First-principles data

* Zr-Ir-Bi compound ZrIrBi in F-43m, #216: HSE06 + SOC intrinsic Seebeck coefficient at 600 K with DOS scattering -632 uV/K, intrinsic Seebeck coefficient at 900 K with DOS scattering -418 uV/K
* CuAl2AsSe2 in I-4m2, #119: r²SCAN + SOC (remark: The undoped crystal's own electrons and holes change the coefficient by 10 μV/K or more up to 10¹⁸ per cm³ at 900 K, and the second set's often at heavier doping and lower temperature too. Those values hang on the gap, and on giving electrons and holes the same relaxation time. r2SCAN usually makes a gap too narrow. HSE06 gives these bands a gap of 1.77 eV) intrinsic Seebeck coefficient at 600 K with DOS scattering -924 uV/K, intrinsic Seebeck coefficient at 900 K with DOS scattering -607 uV/K